InAlN2 (P3m1), (11-20) surface, 6.6 Å film; PBE0@PBE; calculated band gap: 2.9 eV; vs experiment: Al0.5In0.5N (alloy, wurtzite, P63mc): optical gap = 2.56 eV (film, sputtered on sapphire, degenerate n-type 10^20-10^21 cm-3, Burstein-Moss shifted)
monoclinic MgO6Zn5 (No. 8), Li on the Zn site (Li(Zn)) (site 1 of 5), 1/15 substitution; PBEsol; lattice constant a: 11.78 Å; lattice constant b: 3.233 Å; lattice constant c: 7.645 Å; mean distance from the doped site to its 4 nearest neighbours: 1.980 Å; change in volume per atom: -0.943 %
TiBiAl2O6 (R3); PBE; volume: 11 Å³/atom
monoclinic Cd2S6SeTeZn6 (No. 6); GLLB-SC; hole mass (harmonic mean over directions): 0.359 m_e
rhombohedral BiSbSe2Te (No. 160), 2D slab, 2L; PBEsol+D3(BJ); mean electron mass: 0.09 m_e
orthorhombic Ge4Si2W3 (No. 42); r²SCAN; density of states within about 0.4 eV of the Fermi level: 0.185 states/eV per atom
CaMg4Y (F-43m); PBEsol; lattice constant a: 8.575 Å
tetragonal GaSn(100) surface (No. 119), film 11.1 angstroms in thickness; LDA (remark: doubtful: it includes the strain energy of another functional's geometry); surface energy: 0.5 J/m2